Simulation summary

CO2 adsorbed on Si(100)-(2×1) with one OH and one H per dimer, all OH on the same side of the row, coverage 0.85 per nm², reacted: 1 of its O on 1 Si, its C on 1 Si, inserted into a surface bond, and in the surface 1 Si-Si bond opened | r²SCAN+rVV10 (remark: not checked against measurements; other products may be lower) | reactive adsorption energy from the gas (negative if exothermic) -0.69 eV
Ta(NMe2)5 adsorbed on bare β-Ga2O3(010), coverage 0.73 per nm², reacted: split into TaC8H24N4 (on Ga and O) and C2H6N (on Ga), 1 Ta-N bond opened | r²SCAN+rVV10 (remark: not checked against measurements; the surface is metastable, as it has a lower form; other products may be lower) | reactive adsorption energy from the gas (negative if exothermic) -5.59 eV
adsorbed F on the H-saturated Ge(111) surface, one H per surface Ge atom, coverage 0.80 per nm², reacted: HF (with H from the surface, unbound) | r²SCAN+rVV10 (remark: not checked against measurements; other products may be lower) | reactive adsorption energy from the gas (negative if exothermic) -3.01 eV
SiH3(NEt2) adsorbed on bare Co(0001), coverage 1.19 per nm², reacted: split into SiC4H11N (on Co) and 2 × H (on Co), 2 Si-H bonds opened | rev-vdW-DF2 (remark: the same calculation in r2SCAN+rVV10 missed its lab check; other products may be lower) | reactive adsorption energy from the gas (negative if exothermic) -2.87 eV